Calculated properties

Crystal  Space group  Theory  Result
monoclinic CuGe₇V₈O₃₂  No. 8  r2SCAN+U  shear modulus 124 GPa; Young's modulus 315 GPa
cubic GdNaCs₂H₆  No. 225  r2SCAN+rVV10  density 3.85 g/cm³; energy above competing phases 93 meV/atom; cohesive energy 2.47 eV/atom